rhombohedral GaAlTi2O6 (R3, #146) by DFT-PBE (remark: doubtful: it includes the strain energy of another functional's geometry) -> mixing energy relative to TiAlO3 and TiGaO3 in the R3c structure 4.220 meV per atom